DFT results

amorphous InGaZnO4 of low density (5.24 g/cm³), O atom (bonded to 2 In and 1 Zn; 2.97 Å from the defect) at an O vacancy (charge +2; the missing O was bonded to 1 In, 2 Ga and 1 Zn; nearest metals Ga at 1.9 Å, Ga at 2.0 Å, Zn at 2.1 Å, In at 2.5 Å and Zn at 3.7 Å) | r2SCAN meta-GGA (remark: not checked against measurements; a learned potential made the glass; includes a lasting rearrangement of the glass; without the cell's charged background, about 0.2 eV higher per unit of positive charge; with the core hole its sign may differ) | initial-state O 1s core-level shift (CLS) from the mean O binding energy in the defect-free film -0.22 eV | O 1s BE shift (initial state only, same atom, defective minus pristine) 0.04 eV